Calculated properties

Hf5BN4 [I4/m], (001) surface by DFT-r2SCAN => surface energy γ 1.75 J m-2
Pnma Bi2S3(100) on P21/c Ca3WO6(010) by r²SCAN+rVV10 => work of interfacial separation 0.626 J m-2, shortest nearest-neighbour distance across the interface 2.18 Å, dipole potential step across the interface 0.112 eV
Fd-3m ZnAl2O4(100) on Fm-3m SrO(100) by r²SCAN+rVV10 => work of interfacial separation 1.93 J m-2, shortest nearest-neighbour distance across the interface 1.73 Å, dipole potential step across the interface 3.16 eV
bilayer LiClO2 by r²SCAN+rVV10 (remark: this method failed a lab check: normal stiffness) => normal stiffness 57.5 GPa/nm
tetragonal GeO2(100) deposited on cubic CrN(100), fit 2 by r²SCAN+rVV10 => work of interfacial separation 1.37 J m-2, shortest nearest-neighbour distance across the interface 1.95 Å, dipole potential step across the interface 2.12 eV
InGaO3 II by HSE06 with spin-orbit coupling where it matters, at 300 K => conduction-band DOS effective mass from HSE06 0.24 m_e
tetragonal Nb3Si2(110) deposited on tetragonal Ba2CaWO6(112) by r²SCAN+rVV10 (remark: this method failed a lab check: work of separation) => work of interfacial separation 2.28 J m-2
PtTe2 monolayer/Ir(100) by r²SCAN+rVV10 with HSE06 band edges (remark: the sheet didn't stay whole; this method failed a lab check: a barrier's change between two contacts, against spectra) => φ_Bn 1.02 eV, φ_Bp -0.368 eV
cubic LaCd(110) deposited on orthorhombic CaZrO3(100) by r²SCAN+rVV10 (remark: this method failed a lab check: work of separation) => work of interfacial separation 1.56 J m-2
cubic K2Pt(111) deposited on tetragonal CuGaS2(103), fit 2 by r²SCAN+rVV10 => work of interfacial separation 1.00 J m-2, shortest nearest-neighbour distance across the interface 2.35 Å, dipole potential step across the interface -2.73 eV
HfSe3 on PbBi2Te4 by HSE06 with r²SCAN's spin-orbit shift => theoretical energy gap of HfSe3 1.05 eV
cubic InP(110)/cation-ordered rock-salt Li3NbO4(110) interface by r²SCAN+rVV10 with HSE06 band edges => valence band discontinuity ΔE_v (positive if higher in InP) 2.64 eV, conduction band discontinuity ΔE_c (positive if higher in InP) -1.46 eV
In2AlN3 [Cmc21] by r²SCAN+rVV10 => B_0 166 GPa
monoclinic Bi2O3(11-1) deposited on cubic BP(110) by r²SCAN+rVV10 => work of interfacial separation 0.875 J m-2, shortest nearest-neighbour distance across the interface 1.40 Å, dipole potential step across the interface -1.23 eV
CaIn2P2 [P6_3/mmc, hexagonal] by HSE06 with spin-orbit coupling where it matters, at 300 K => conduction-band DOS effective mass from HSE06 0.59 m_e
fcc Cu(110) deposited on trigonal GaPO4(10-12), fit 3 by r²SCAN+rVV10 => shortest nearest-neighbour distance across the interface 1.92 Å, dipole potential step across the interface -2.88 eV